Computed values

La3YFe4O12 (space group Pm) (at 600 K) was studied in r2SCAN+U, where its ω at 50% κph accumulation equals 55 cm^-1 and its ω at 90% κph accumulation equals 232 cm^-1.
Within r2SCAN+U and HSE06, FeO₇P₂Sr (space group #14) is found to have an ε∞ of 2.72, a vibrational part of the static dielectric constant of 4.76, an optical refractive index of 1.65, a birefringence Δn of 0.009, a normal-incidence reflectivity from ε∞ of 0.060 and an αe of 12.3 Å³ per formula unit.
Within r2SCAN + spin-orbit coupling, BaCuScSe₃ (space group #63) (remark: The undoped crystal's own electrons and holes change the coefficient by 10 μV/K or more up to 10¹⁸ per cm³ at 900 K, and the second set's often at heavier doping and lower temperature too. Those values hang on the gap, and on giving electrons and holes the same relaxation time. r2SCAN usually makes a gap too narrow. HSE06 gives these bands a gap of 1.37 eV) is found to have a Sa (undoped, 600 K) of -63 uV/K, a Sa (undoped, 900 K) of -116 uV/K, an intrinsic b-axis thermopower at 600 K of -175 uV/K, an intrinsic b-axis thermopower at 900 K of -143 uV/K, an intrinsic Seebeck coefficient along the c axis at 600 K of 240 uV/K and an intrinsic Seebeck coefficient along the c axis at 900 K of 208 uV/K.
BaGaNO (space group #29) was studied in DFT-r2SCAN, where its n (E ∥ a) equals 2.129, its refractive index for light polarized along the b axis equals 2.197 and its refractive index for light polarized along the c axis equals 2.164.
Within r2SCAN+U, O₈P₂ScV (space group #12) (calculated at 300 K) is found to have a median mean free path of heat-carrying phonons of 39 nm, a median phonon group velocity (heat-carrying modes) of 4.0 km/s and a τ_median of heat-conducting phonons of 8.5 ps.
Within DFT-r2SCAN, F₆Na₃Sc (space group #14) (remark: without LO-TO splitting) is found to have a highest phonon wavenumber at q = 0 (without LO–TO splitting) of 517 cm^-1.
Within r2SCAN+rVV10, Na3InCl6 (space group P-31c) is found to have a root-mean-square displacement of Na along one axis at 298 K of 0.167 angstrom, a root-mean-square displacement of In along one axis at 298 K of 0.137 angstrom and a root-mean-square displacement of Cl along one axis at 298 K of 0.162 angstrom.
Li₂Se₃Sn (space group #9) was studied in r2SCAN+rVV10 and r2SCAN, where its elastic stiffness C46 equals -1.1 GPa.
In₂O₆SnZn (space group #146) was studied in DFT-r2SCAN (remark: signs depend on the cell's orientation), where its linear EO (Pockels) coefficient r13 equals -2.01 pm/V, its linear EO (Pockels) coefficient r33 equals -1.86 pm/V, its linear EO (Pockels) coefficient r11 equals -0.60 pm/V, its linear EO (Pockels) coefficient r51 equals -0.40 pm/V, its linear EO (Pockels) coefficient r22 equals -0.19 pm/V and its linear EO (Pockels) coefficient r41 equals 0.14 pm/V.
Within r2SCAN+rVV10 and r2SCAN, NiAs-type MgTe (space group P63/mmc) is found to have a conduction-band Fröhlich electron–phonon coupling constant of 0.828, a binding energy of the electron polaron of 27 meV, a polaron mass for electrons of 0.34 m₀, an αh of 1.18, a hole-polaron binding energy Eb of 39 meV and a m_pol (holes) of 0.59 m₀.
Within HSE06 + spin-orbit coupling, holes in MoS₈W₃ (space group #187) is found to have a Seebeck coefficient S at T = 900 K and doping concentration 1e+18 cm⁻³ of 582 uV/K, a Seebeck coefficient S at T = 900 K and doping concentration 1e+19 cm⁻³ of 386 uV/K, a Seebeck coefficient S at T = 900 K and doping concentration 1e+20 cm⁻³ of 202 uV/K and a Seebeck coefficient S at T = 900 K and doping concentration 1e+21 cm⁻³ of 88 uV/K.
Ba3Y(BO3)3 (space group R-3) (at 600 K) was studied in DFT-r2SCAN, where its lattice thermal conductivity along the a axis within a single 100 nm grain equals 0.89 W/(m K), its b-axis κph within one 100 nm crystallite equals 0.89 W/(m K) and its c-axis κph within one 100 nm crystallite equals 1.1 W/(m K).